First-principles data

| Compound | Symmetry | Method | Remark | Electron band mass [m0] |
|---|---|---|---|---|
| BaZrS3 (barium zirconium sulfide) | C2/m, monoclinic | M11-L | - | 0.40 |
| NaFe2IO6 | R3, rhombohedral | r2SCAN+rVV10 | doubtful | 5.12 |
| Mg2CdZnTe4 | P-4m2 | DFT-r2SCAN | - | 0.16 |
| ScY2AlO6 (scandium yttrium aluminum oxide) | C2/m, monoclinic | SG4 | - | 0.90 |
| Cs2Na2OIBr | I4mm | r2SCAN+D3(BJ)-ATM | - | 0.34 |
| PbAsO2I | Cmcm, orthorhombic | DFT-r2SCAN | doubtful: two programs disagree under PBEsol | 0.33 |
| Ba4SbTe2Br | I4/mmm | MS1 | doubtful | 0.40 |
| SrLaNS | R3m, rhombohedral | DFT-PBEsol | - | 0.57 |
| NaLi2VO4 | I-42m | LMBJ | - | 5.28 |
| KCaAs (potassium calcium arsenide) | P4/nmm, tetragonal | DFT-r2SCAN | - | 0.27 |
| Ca3PbTe2Br4 | Pm | TASK | - | 0.56 |
| KNaOsO4 (potassium sodium osmium oxide) | I-4, tetragonal | optPBE-vdW | - | 2.84 |
| BeAg2SnSe4 (beryllium silver tin selenide) | I-4, tetragonal | DFT-PBEsol | - | 0.06 |
| LiCuSc2S4 (lithium copper scandium sulfide) | I-42m, tetragonal | MVS | - | 1.36 |
| LuInB2O6 | R-3, rhombohedral | DFT (LDA) | - | 0.57 |
| TaGaOCl4 | C2 | optB88-vdW | - | 1.00 |